According to r²SCAN+rVV10, sphalerite-type ZnO with Mg occupying 50% of the cation sublattice (stress-free, Zn$_{24}$Mg$_{24}$O$_{48}$ SQS supercell, one configuration) has a Zn effective coordination number of 4.0, an average bond length of Zn of 1.973 angstrom, a Mg effective coordination number of 4.0, an average bond length of Mg of 1.962 angstrom, an O effective coordination number of 4.0 and an average bond length of O of 1.967 angstrom.

According to r²SCAN+rVV10, the wurtzite polymorph of ZnO ((0001) film, ε$_{xx}$ = ε$_{yy}$ = +2%) has a Zn effective coordination number of 4.0, an average bond length of Zn of 1.981 angstrom, an O effective coordination number of 4.0 and an average bond length of O of 1.981 angstrom.